Within optB88-vdW on rev-vdW-DF2 geometries, an ordered monolayer of the carboxylic acid C3H6O2 (R-COOH → RCOO* + ½ H2, R = ethyl) on bare Au(111) (3.92 molecules per nm², 2 per cell) (remark: this kind of calculation missed its lab check; such changes were mostly too negative; noisy by about 0.05 eV; without the herringbone reconstruction) is found to have an overlayer-induced change in work function ΔW of -0.82 eV.
Within r2SCAN+rVV10, iPrOH adsorbed on fluorinated rutile SnO2(110), with 4.7 terminal F and 4.7 bridging F per nm² (coverage 0.78 × 10¹⁴ cm⁻², molecular state) is found to have a shortest bond from adsorbate O to surface Sn of 2.21 Å, a shortest H···F hydrogen-bond distance (adsorbate O-H donor) of 1.73 Å, a largest Δd(C-O) on adsorption of 0.047 Å and a largest Δd(O-H) on adsorption of 0.020 Å.
gaseous ZnMe(dmae) (name: (2-dimethylaminoethoxo)(methyl)zinc) was studied in G0W0@ωB97X-D3(BJ)//ωB97X-D3(BJ), where its binding energy of occupied level 1 counted down from the HOMO, degenerate levels counted once equals 9.0 eV.
the short-circuited V(110)/Pca2_1-HfO2(001)/V(110) heterostructure (8 cation monolayers, bcc vanadium epitaxially strained to the film, atomically sharp interfaces, single domain, P measured from cubic fluorite) was studied in RPBE on r2SCAN+rVV10 geometries (remark: the same calculation in r2SCAN+rVV10 missed its lab check; includes any change in the interface's bonding), where its n-type SBH difference between polarization states (away from minus toward the electrode) equals 0.25 eV.
Within DFT (r2SCAN), polar orthorhombic (Pca21) HfO2 with Y on 6.25% of the cation sites and Nb on 6.25% of the cation sites ((001) epitaxial film, biaxial strain of 0%, alloy modelled by one Hf28Y2Nb2O64 SQS, spatially uniform switching via a tetragonal structure) (remark: not checked against measurements) is found to have a polarisation switching barrier of 65.2 meV per formula unit, a reaction energy of polarization switching, E_final − E_initial, without dopant rearrangement of -3.1 meV per formula unit and a spontaneous polarisation along c, taken as half the switched charge of 51.4 μC/cm².
Ca/Si co-substituted AlN in the layered hexagonal phase, kept flat, with cation-site fractions of 16.7% and 16.7%, respectively (pinned to the wurtzite polymorph's (0001) surface mesh, biaxial in-plane strain of +3%, cation disorder from a single Al32Ca8Si8N48 SQS) was studied in r2SCAN+rVV10 (remark: not checked against measurements), where its energy relative to the wurtzite film equals 312.3 meV per formula unit.
An O atom (bonded to 3 In; 2.74 Å from the defect) at an O vacancy (charge +2; the missing O was bonded to 2 In and 2 Ga; nearest metals Ga at 2.0 Å, Ga at 2.1 Å, In at 2.4 Å, In at 2.5 Å and Ga at 3.2 Å) in a-In-Ga-O (cation ratio In:Ga = 1:1) was studied in DFT (r2SCAN) (remark: not checked against measurements; a learned potential made the glass; without the cell's charged background, about 0.2 eV higher per unit of positive charge; with the core hole its sign may differ), where its initial-state O 1s core-level binding energy shift relative to the O average in the defect-free film equals 0.12 eV and its defect-induced initial-state shift in the O 1s binding energy of the same atom equals 0.32 eV.
Within CCSD(T)//ωB97X-D3(BJ), the gas-phase ion-pair formation e⁻ + TiCl3(SMe) → TiCl3⁻ + SMe⁺ (rearranged) + e⁻ (remark: not checked against measurements; some of this molecule's thresholds have a large triples correction) is found to have a thermodynamic threshold (T = 0 K) of 8.79 eV.
Within hybrid DFT (HSE06), Ru_Al in wurtzite aluminum nitride (charge +2, spin 1/2, about Cs symmetry, nucleus: N with 1 Ru at 1.86 Å and 3 Al at 1.96 to 2.01 Å, 1.86 Å from the atom with the most spin) is found to have a ¹⁴N Fermi contact hyperfine constant of 0.71 MHz, an axial part b of the ¹⁴N hyperfine interaction (A∥ = a_iso + 2b) of 5.77 MHz, a ¹⁴N nuclear quadrupole coupling constant of 1.93 MHz, an EFG asymmetry parameter η of 0.22, a ∫(ρ↑ − ρ↓) dV over the atom's Voronoi cell of 0.089 electrons and an integrated s spin density inside the atomic PAW sphere of 0.001 electrons.
SiH3(NMe2) adsorbed on bare diamond(100), with symmetric dimers (2×1) (coverage 0.99 × 10¹⁴ cm⁻², molecular state) was studied in rev-vdW-DF2//r2SCAN+rVV10 (remark: the same calculation in r2SCAN+rVV10 missed its lab check; at best metastable, as a reacted form is lower in r2SCAN+rVV10), where its energy of adsorption, negative when adsorption is favorable equals -0.54 eV.
Within rev-vdW-DF2, RhCl adsorbed on Rh(100) is found to have a net adsorbate charge (Bader partitioning of the electron density) of -0.16 e, a work function shift on adsorption at 1 adsorbate per 1.16 nm² of 0.42 eV and a largest harmonic frequency of the adsorbed species of 393 cm-1.
Si(111) (top Si atoms each bonded to one OH) after replacing 0.9 OH/nm² with Cl (in-plane supercell area: 1.15 nm2) was studied in HSE06//r2SCAN+rVV10 (remark: r2SCAN+rVV10 missed its lab check on level shifts), where its valence-band maximum (VBM) of the upper half-slab on the absolute vacuum scale equals -4.95 eV and its LUMO level of the upper half of the slab relative to vacuum equals -3.40 eV.
H diffusion along the coincident-site Rh(111)/Si3N4(0001) heterointerface (β-Si3N4) (coincidence-site match of 25:3 surface cells, θ = 30°, Si3N4 strain 2%, 2%) was studied in RPBE (remark: the same calculation in r2SCAN missed its lab check; an idealized interface), where its sum of migration energy along [-101] and any defect formation energy equals 0.77 eV, its sum of migration energy along [1-21] and any defect formation energy equals 0.77 eV, its minimum activation energy over directions, referenced to bulk diffusion equals 0.40 eV and its activation energy of the triple product sδD_gb minus that of bulk diffusion (easiest direction) equals -0.36 eV.
the reaction Ru(acac)2(CO)2* → Ru(CH3C(O)CHC(CH2)O)(acac)(CO)2* + H* on Ru(10-15) predosed with 5.9 Si per nm² (1.69 nm² cell, acac: acetylacetonate) was studied in RPBE//rev-vdW-DF2 (remark: the clean surface was searched harder than the layer), where its difference in gas-referenced transition-state energy between the covered and clean surfaces (covered − clean) equals 0.83 eV.
Within DFT (r2SCAN), an O atom (bonded to 1 In and 3 Zn; 2.79 Å from the defect) at interstitial H (charge +1; as a hydroxyl; nearest metals Zn at 2.4 Å, Zn at 2.4 Å, Zn at 2.6 Å, Zn at 2.6 Å and In at 2.6 Å) in a-In-Zn-O (cation ratio In:Zn = 1:3) (remark: not checked against measurements; a learned potential made the glass; without the cell's charged background, about 0.2 eV higher per unit of positive charge; with the core hole its sign may differ) is found to have an initial-state O 1s core-level binding energy shift relative to the O average in the defect-free film of 0.81 eV and a defect-induced initial-state shift in the O 1s binding energy of the same atom of 0.00 eV.
Mo(CH2CHCH2)Cp(CO)2 adsorbed on Mo(321) precovered with 10.8 H per nm² (periodic surface cell of 1.67 square nanometres) was studied in optB88-vdW//rev-vdW-DF2 (remark: the same calculation in rev-vdW-DF2 missed its lab check on clean surfaces; an adsorbate's ring lies on the surface, and has nearly left its metal), where its Ead (negative = bound) equals -2.30 eV.